Calculated properties

We ran r2SCAN+rVV10 on the (10-17) surface of Pb2TeS (R-3m) and found that its γ_surf is 0.44 J m-2.

When the C49 ZrSi2(061) surface is calculated with GGA-PBEsol, the γ_surf is 1.74 J m-2.